First-principles data

With PBEsol, we obtain for an atomically thin sheet of S₂V a density of states within about 0.2 eV of the Fermi level of 0.723 states/eV per atom, a spin polarisation near the Fermi level of -0.56 % and a largest spin moment on one atom of 0.187 μB.
Calculations on monoclinic AlGaInN₂Sb (Cm, monoclinic) (1 + 1 superlattice) with PW91 yield a density of states within about 0.4 eV of the Fermi level of 0.183 states/eV per atom.